Computed values

We ran r2SCAN+rVV10 on TiSnSSe3 [Cm] and found that its average Ti-site bond length (6 nearest neighbors) is 2.565 Å. When TiPt2Se6 [C2/m] is calculated with r2SCAN+rVV10, the average Ti-site bond length (6 nearest neighbors) is 2.571 Å. When ZrTi3SSe7 [Cm] is calculated with r2SCAN+rVV10, the average Ti-site bond length (6 nearest neighbors) is 2.552 Å. We ran r2SCAN+D3(BJ) on Ti<sub>6</sub>P<sub>3</sub>Se<sub>4</sub>S<sub>2</sub> [C2/m, monoclinic] and found that its average Ti-site bond length (6 nearest neighbors) is 2.488 Å.